DFT results

Fe2Si (space group P-3m1) by WC => density of states within about 0.4 eV of the Fermi level 0.686 states/eV per atom, spin polarisation near the Fermi level 23.19 %, largest spin moment on one atom 2.509 μB
Sn₂Ir₂Ba (space group Cmme), point defect Al(Sn) (4-fold site), substitution level 1/12 by r2SCAN-L => density of states within about 0.4 eV of the Fermi level 0.561 states/eV per atom
Ag2CuAl2 (space group R3m), Pd substituting for Cu, 1 in 7 by r2SCAN meta-GGA => density of states within about 0.4 eV of the Fermi level 0.290 states/eV per atom
Cr₄Mo (space group I4/m), point defect V(Cr)×, 25-atom host supercell by r2SCAN meta-GGA (remark: doubtful: the average over energy may be far from the value at the Fermi level itself, and can even change the other way) => density of states within about 0.4 eV of the Fermi level 0.734 states/eV per atom
TiAu9 (space group C2/m), Cd substituting for Au (site 2 of 5), 1 in 27 by HSE06 hybrid DFT => density of states within about 0.4 eV of the Fermi level 0.316 states/eV per atom
CoTa₂ (space group I4/mcm), point defect Ge(Co), substitution level 1/8 by r2SCAN meta-GGA => density of states within about 0.4 eV of the Fermi level 0.877 states/eV per atom
CrBaS₃ (space group P6₃/mmc), vanadium substitutional on Cr, substitution level 1/6 by DFT (PBEsol) => density of states within about 0.4 eV of the Fermi level 0.538 states/eV per atom, spin polarisation near the Fermi level 50.61 %, net spin moment of the cell 9.382 μB, largest spin moment on one atom 1.831 μB
CuNi₄Pt₅ (space group P4/mmm), point defect Ga(Pt) (site 1 of 3), Ga doping level: 20% by r2SCAN meta-GGA => density of states within about 0.4 eV of the Fermi level 0.801 states/eV per atom, spin polarisation near the Fermi level -37.16 %, net spin moment of the cell 3.335 μB, largest spin moment on one atom 0.997 μB
ZrRhPdAu (space group Pmmm), Zn substituting for Pd, 1 in 8 by SG4 => density of states within about 0.4 eV of the Fermi level 0.573 states/eV per atom
Si₈CGe₇ (space group Pm), point defect Ga(Si) (site 4 of 8), Ga doping level: 6.25% by HSEsol => density of states within about 0.4 eV of the Fermi level 0.104 states/eV per atom
Sr2Pt4Zn3Ga (space group P-4m2) by r2SCAN+SOC => density of states within about 0.4 eV of the Fermi level 0.326 states/eV per atom
Ag₂AuMg₃ (space group P3̄m1) by DFT (PBEsol) => density of states within about 0.4 eV of the Fermi level 0.266 states/eV per atom